Computed values

Calculations on TaNbCr3Co [P2/m, No. 10] (1 + 1 superlattice) with PBEsol yield a mean separation ⟨d⟩ between niobium and its 16 closest neighbors of 2.855 Å and a mean separation ⟨d⟩ between tantalum and its 16 closest neighbors of 2.852 Å.